Computed values

hexagonal VMo2N3 [P63/mmc]; SevenNet-0 (machine-learned potential); E_f -0.69 eV/atom
cubic LiCdIn2 [F-43m]; GGA-PBEsol; E_f -0.11 eV/atom
Ni2GeSi [Cm]; GGA-PBEsol (remark: doubtful: it includes the strain energy of another functional's geometry); E_f -0.43 eV/atom
rhombohedral PbZnS2 [R-3m]; LDA (remark: doubtful: it includes the strain energy of another functional's geometry); E_f -0.57 eV/atom